At the HSE06 on r²SCAN geometries level, a low-density a-InGaZnO₄ model with ρ = 5.24 g·cm⁻³ (defectless) (remark: such values missed their lab check; a learned potential made the glass) shows a mean size of the quadrupole coupling C_Q of ⁶⁷Zn (highest of 8 quenched samples) of 30.2 MHz, a scatter (1σ) of the mean size of the quadrupole coupling C_Q of ⁶⁷Zn (over 8 quenched samples) of 2.2 MHz, a mean size of the quadrupole coupling C_Q of ⁷¹Ga (mean over 8 quenched samples) of 16.5 MHz, a mean size of the quadrupole coupling C_Q of ⁷¹Ga (lowest of 8 quenched samples) of 14.5 MHz, a mean size of the quadrupole coupling C_Q of ⁷¹Ga (highest of 8 quenched samples) of 18.2 MHz and a scatter (1σ) of the mean size of the quadrupole coupling C_Q of ⁷¹Ga (over 8 quenched samples) of 1.2 MHz.